Simulation summary

Compound & System & Functional & Remark & Dopant–vacancy pair binding energy, adjacent Ru vacancy, positive if attractive [eV] & Em into a neighbouring V_Ru [eV] \\
\hline
amorphous Ru₅₀Zr₅₀ with one Ru atom replaced by Re & sample mean, one value per site & RPBE on r²SCAN geometries & not checked against measurements; a learned potential made the glass; sites were chosen for an easy hop of the host's atom & 0.00 & 1.20 \\
Pt on Ru's site in amorphous Ru80P20 & mean over sites & DFT (r2SCAN) & not checked against measurements; a learned potential made the glass; sites were chosen for an easy hop of the host's atom & 0.24 & 1.00 \\